DFT results

[r²SCAN+rVV10] Hf0.5Zr0.5O2:Ge (6.25 cat%) in the monoclinic P21/c phase, epitaxial constraint: polar phase (111), biaxial strain -1%, orientation of lowest energy for this phase, 1 SQS, Hf15Zr15Ge2O64 (remark: the monoclinic phase is strongly distorted): average Bader charge per Ge atom = 2.52 e, average Bader charge per Hf atom = 2.73 e, average Bader charge per Zr atom = 2.69 e, average Bader charge per O atom = -1.35 e
[r²SCAN+rVV10] ZrO2:Ge (6.25 cat%) in the monoclinic P21/c phase, epitaxial constraint: polar phase (001), biaxial strain -2%, orientation of lowest energy for this phase, 1 SQS, Zr30Ge2O64: average Bader charge per Ge atom = 2.53 e, average Bader charge per Zr atom = 2.68 e, average Bader charge per O atom = -1.33 e
[r²SCAN+rVV10] antipolar orthorhombic (Pbca) ZrO2 with Ge on 12.5% of the cation sites, with the dopants clustered on neighbouring sites, stress-free, Zr28Ge4O64 cell: average Bader charge per Ge atom = 2.50 e, average Bader charge per Zr atom = 2.69 e, average Bader charge per O atom = -1.33 e
[r²SCAN+rVV10] antipolar orthorhombic (Pbca) ZrO2 with Ge on 3.12% of the cation sites and uncompensated vacancies on 1.56% of the O sites, stress-free, one quasi-random Zr31GeO63 cell: average Bader charge per Ge atom = 1.36 e, average Bader charge per Zr atom = 2.69 e, average Bader charge per O atom = -1.34 e
[r²SCAN+rVV10] polar orthorhombic (Pca21) Hf0.5Zr0.5O2 with Ge on 9.38% of the cation sites, stress-free, one quasi-random Zr15Hf14Ge3O64 cell: average Bader charge per Ge atom = 2.53 e, average Bader charge per Hf atom = 2.73 e, average Bader charge per Zr atom = 2.69 e, average Bader charge per O atom = -1.35 e
[r²SCAN+rVV10] ZrO2:Ge (25 cat%) in the monoclinic P21/c phase, cell and ions relaxed to zero stress, single Zr24Ge8O64 SQS cell (remark: the monoclinic phase is strongly distorted): average Bader charge per Ge atom = 2.52 e, average Bader charge per Zr atom = 2.68 e, average Bader charge per O atom = -1.32 e
[r²SCAN+rVV10] tetragonal ZrO2 in P42/nmc with Ge at 3.12% of the cation sites and uncompensated O vacancies at 3.12% of the O sites, cell and ions relaxed to zero stress, single Zr31GeO62 SQS cell: average Bader charge per Ge atom = 0.40 e, average Bader charge per Zr atom = 2.69 e, average Bader charge per O atom = -1.35 e
[r²SCAN+rVV10] ZrO2:Ge (18.8 cat%) in the monoclinic P21/c phase, cell and ions relaxed to zero stress, single Zr26Ge6O64 SQS cell (remark: the monoclinic phase is strongly distorted): average Bader charge per Ge atom = 2.51 e, average Bader charge per Zr atom = 2.68 e, average Bader charge per O atom = -1.33 e
[r²SCAN+rVV10] polar o-Hf0.25Zr0.75O2 with 6.25% of the cations replaced by Ge, cell and ions relaxed to zero stress, single Zr23Hf7Ge2O64 SQS cell: average Bader charge per Ge atom = 2.52 e, average Bader charge per Zr atom = 2.69 e, average Bader charge per Hf atom = 2.73 e, average Bader charge per O atom = -1.34 e
[r²SCAN+rVV10] polar o-ZrO2 with 9.38% of the cations replaced by Ge, cell and ions relaxed to zero stress, single Zr29Ge3O64 SQS cell (remark: the polar phase is strongly distorted): average Bader charge per Ge atom = 2.53 e, average Bader charge per Zr atom = 2.69 e, average Bader charge per O atom = -1.34 e
[r²SCAN+rVV10] Ge-substituted ZrO2 in the antipolar orthorhombic Pbca structure (6.25% of cation sites) with uncompensated vacancies on 1.56% of the O sublattice, cell and ions relaxed to zero stress, single Zr30Ge2O63 SQS cell: average Bader charge per Ge atom = 1.93 e, average Bader charge per Zr atom = 2.69 e, average Bader charge per O atom = -1.34 e
[r²SCAN+rVV10] t-phase ZrO2 (space group P42/nmc) with 12.5 cation% Ge, cell and ions relaxed to zero stress, single Zr28Ge4O64 SQS cell (remark: the tetragonal cell is distorted, and is tetragonal only on average): average Bader charge per Ge atom = 2.52 e, average Bader charge per Zr atom = 2.70 e, average Bader charge per O atom = -1.34 e